Within r2SCAN+rVV10, a (010) slab of β-ZrNiH (Cmcm) (spin polarisation off) is found to have a surface energy γ of 1.94 J m-2.